formula & space group & system & functional & remark & result \\
\hline
Ir2 Ni1 Si6 & P$\bar{3}$m1 & - & hybrid DFT (HSE06) & - & average DOS within approximately ±0.2 eV of the Fermi level 0.197 states/eV per atom \\
ordered Hg$_{0.25}$Zn$_{0.75}$Se$_{0.25}$Te$_{0.75}$ & Amm2 & - & HISS & - & calculated E$_{gap}$ 1.22 eV \\
Au1 In2 Pd2 & P3m1 & - & DFT (PBEsol) & without LO-TO splitting & ω$_{max}$(Γ) 208 cm-1 \\
Co1 Ge2 Hf1 & P4/nmm & (110) in-plane biaxial strain of +4.5%, no out-of-plane cell relaxation & mBEEF & - & average DOS within approximately ±0.2 eV of the Fermi level 0.441 states/eV per atom \\
ordered Mg$_{0.5}$Zn$_{0.5}$S$_{0.5}$Se$_{0.5}$ & P$\bar{4}$m2 & biaxially strained by +2% in the (001) plane & r²SCAN+D4 & - & low-frequency dielectric constant 7.9 \\
C2 Nb1 Ta2 W1 & Pm & - & DFT (r2SCAN) & - & ⟨d⟩ from the Nb site to its 3 NNs 2.186 Å \\
Bi1 Cu2 La1 O2 S2 & P4mm & - & SevenNet-l3i5 (machine-learned potential) & without LO-TO splitting & ω$_{max}$(Γ) 430 cm-1 \\
ordered Al$_{0.5}$In$_{0.5}$P$_{0.25}$As$_{0.25}$Sb$_{0.5}$ & Fmm2 & -1% uniaxial strain parallel to [100] & hybrid DFT (HSE06) & - & wavenumber of the lowest-lying optical phonon at the Brillouin zone centre (negative if imaginary) 64.26 cm-1 \\